## Nb$_{8}$Ni (space group I4/mmm), (1 0 0) facet, 14.3 Å film
PBEsol results
density of states within about 0.2 eV of the Fermi energy: 1.130 states/eV per atom

## CaScTaIr2, (100) film, about 9 Å thick, with Ru for the outermost Ir
PBEsol results
density of states within about 0.2 eV of the Fermi energy: 0.816 states/eV per atom